Simulation summary

At the BEEF-vdW level, the palladium arsenide Pd5As3 in Amm2, #38 (compare: mixture) shows a formation energy in BEEF-vdW of -0.280 eV per atom, a spread of the formation energy over BEEF-vdW's ensemble of 0.087 eV per atom, a spread of the energy above the mixture of its competing phases of 17 meV per atom and a share of the ensemble in which it lies below the mixture of its competing phases of 5 %.

According to BEEF-vdW, intermetallic TiMo4Ga2 in Pmm2, #25 (compare: mixture) has a formation energy in BEEF-vdW of -0.221 eV per atom, a spread of the formation energy over BEEF-vdW's ensemble of 0.071 eV per atom, a spread of the energy above the mixture of its competing phases of 3 meV per atom and a share of the ensemble in which it lies below the mixture of its competing phases of 5 %.

According to BEEF-vdW, intermetallic MgMn2Pd3 in Pmmm, #47 (compare: mixture) has a formation energy in BEEF-vdW of -0.474 eV per atom, a spread of the formation energy over BEEF-vdW's ensemble of 0.139 eV per atom, a spread of the energy above the mixture of its competing phases of 7 meV per atom and a share of the ensemble in which it lies below the mixture of its competing phases of 0.00 %.

At the BEEF-vdW level, the scandium molybdenum nitride Sc2MoN in P4/nmm, #129 (compare: mixture) shows a formation energy in BEEF-vdW of -0.941 eV per atom, a spread of the formation energy over BEEF-vdW's ensemble of 0.160 eV per atom, a spread of the energy above the mixture of its competing phases of 35 meV per atom and a share of the ensemble in which it lies below the mixture of its competing phases of 33 %.

At the BEEF-vdW level, intermetallic MoRh2Cu in I4/mmm, #139 (compare: mixture) shows a formation energy in BEEF-vdW of -0.106 eV per atom, a spread of the formation energy over BEEF-vdW's ensemble of 0.031 eV per atom, a spread of the energy above the mixture of its competing phases of 12 meV per atom and a share of the ensemble in which it lies below the mixture of its competing phases of 0.00 %.

At the BEEF-vdW level, GeSi2Te5 in P2_1/c, #14 (compare: mixture) (remark: relaxed again to an a axis 6% longer than its try's) shows a formation energy in BEEF-vdW of -0.045 eV per atom, a spread of the formation energy over BEEF-vdW's ensemble of 0.066 eV per atom, a spread of the energy above the mixture of its competing phases of 13 meV per atom and a share of the ensemble in which it lies below the mixture of its competing phases of 14 %.

At the BEEF-vdW level, GeRu2O5 in C2/c, #15 (compare: mixture) shows a formation energy in BEEF-vdW of -1.019 eV per atom, a spread of the formation energy over BEEF-vdW's ensemble of 0.235 eV per atom, a spread of the energy above the mixture of its competing phases of 24 meV per atom and a share of the ensemble in which it lies below the mixture of its competing phases of 0.00 %.

According to BEEF-vdW, the yttrium palladium germanide YPdGe in Pnma, #62 (compare: elements) has a formation energy in BEEF-vdW of -0.944 eV per atom and a spread of the formation energy over BEEF-vdW's ensemble of 0.115 eV per atom.

At the BEEF-vdW level, the scandium boride Sc2B in P6_3/mmc, #194 (compare: mixture) shows a formation energy in BEEF-vdW of -0.403 eV per atom, a spread of the formation energy over BEEF-vdW's ensemble of 0.045 eV per atom, a spread of the energy above the mixture of its competing phases of 6 meV per atom and a share of the ensemble in which it lies below the mixture of its competing phases of 0.00 %.

According to BEEF-vdW, Ba3O2(O2) in C2/m, #12 (compare: mixture) has a formation energy in BEEF-vdW of -2.337 eV per atom, a spread of the formation energy over BEEF-vdW's ensemble of 0.288 eV per atom, a spread of the energy above the mixture of its competing phases of 3 meV per atom and a share of the ensemble in which it lies below the mixture of its competing phases of 17 %.

At the BEEF-vdW level, the terbium indium antimonide TbInSb2 in P2_1/m, #11 (compare: mixture) shows a formation energy in BEEF-vdW of -0.540 eV per atom, a spread of the formation energy over BEEF-vdW's ensemble of 0.147 eV per atom, a spread of the energy above the mixture of its competing phases of 61 meV per atom and a share of the ensemble in which it lies below the mixture of its competing phases of 11 %.

According to BEEF-vdW, Mg3Co2 in P4132 (compare: elements) has a formation energy in BEEF-vdW of 0.051 eV per atom and a spread of the formation energy over BEEF-vdW's ensemble of 0.079 eV per atom.

At the BEEF-vdW level, intermetallic TiW2Ni in P4/nmm, #129 (compare: mixture) shows a formation energy in BEEF-vdW of -0.190 eV per atom, a spread of the formation energy over BEEF-vdW's ensemble of 0.025 eV per atom, a spread of the energy above the mixture of its competing phases of 10 meV per atom and a share of the ensemble in which it lies below the mixture of its competing phases of 0.00 %.

According to BEEF-vdW, CaPdAs in Pnma (compare: elements) has a formation energy in BEEF-vdW of -0.917 eV per atom and a spread of the formation energy over BEEF-vdW's ensemble of 0.123 eV per atom.

According to BEEF-vdW, intermetallic WNiRu in P-6m2, #187 (compare: mixture) has a formation energy in BEEF-vdW of -0.068 eV per atom, a spread of the formation energy over BEEF-vdW's ensemble of 0.026 eV per atom, a spread of the energy above the mixture of its competing phases of 14 meV per atom and a share of the ensemble in which it lies below the mixture of its competing phases of 60 %.

At the BEEF-vdW level, the barium titanium arsenide BaTiAs2 in P4/nmm, #129 (compare: mixture) shows a formation energy in BEEF-vdW of -1.003 eV per atom, a spread of the formation energy over BEEF-vdW's ensemble of 0.159 eV per atom, a spread of the energy above the mixture of its competing phases of 39 meV per atom and a share of the ensemble in which it lies below the mixture of its competing phases of 50 %.

According to BEEF-vdW, FeCoGe2 in P6/mmm (compare: mixture) has a formation energy in BEEF-vdW of -0.088 eV per atom, a spread of the formation energy over BEEF-vdW's ensemble of 0.095 eV per atom, a spread of the energy above the mixture of its competing phases of 56 meV per atom and a share of the ensemble in which it lies below the mixture of its competing phases of 49 %.

At the BEEF-vdW level, MnSc2In2Al3O12 in P-6m2 (compare: mixture) shows a formation energy in BEEF-vdW of -2.620 eV per atom, a spread of the formation energy over BEEF-vdW's ensemble of 0.313 eV per atom, a spread of the energy above the mixture of its competing phases of 13 meV per atom and a share of the ensemble in which it lies below the mixture of its competing phases of 1 %.